compound  system  theory  remark  result
Q³ α-cristobalite SiO2(101) surface (4.9 SiOH nm⁻²)  band of the bend of OH bonded to Si (mixed with the Si-O stretch of OH bonded to Si; motion of the slab's own bonds; one mode per cell) at the reacting site before the step O-MoCl3(OH)* + H2O → O-MoCl2(OH)2* + HCl (earlier: MoCl5 binds at O-H and loses Cl as HCl, then H2O replaces the grafted group's Cl with OH, releasing HCl), 1.6 nm² cell  r²SCAN+rVV10  not checked against measurements  infrared intensity (per cell, field normal to the surface) 30 km/mol
rutile germanium oxide  nickel substitutional on germanium, charge -1, spin 1/2, about D2h symmetry, nucleus: Ge with 6 O at 1.85 to 1.92 Å, 2.84 Å from the atom with the most spin, mean of 2 alike  PBEsol on HSE06 geometries  -  quadrupole coupling eQVzz/h of ⁷³Ge -18.9 MHz; net spin on the atom (in its Voronoi cell) 0.000 electrons
substitutional Sc at a site 3.0 Å below the Mo(100) surface  -  r²SCAN+rVV10 on rescaled rev-vdW-DF2 geometries  the same calculation in rev-vdW-DF2 missed its lab check on pure metals  substitution energy (Sc taken from solid Sc, Mo returned to solid Mo) -0.10 eV; segregation energy (from the like site 4.6 Å deep, negative if this site is favored) -0.60 eV
periclase (magnesia)  sodium–vacancy defect pair (Na_Mg–v_O), charge 0, spin 1/2, about C4v symmetry, nucleus: O with 6 Mg at 2.09 to 2.11 Å, 4.66 Å from the atom with the most spin, mean of 4 alike  HSE06 hybrid DFT  -  isotropic ¹⁷O hyperfine coupling a -1.26 MHz; axial ¹⁷O hyperfine coupling b (A∥ = a + 2b) -0.14 MHz; quadrupole coupling eQVzz/h of ¹⁷O -0.04 MHz; net spin on the atom (in its Voronoi cell) 0.001 electrons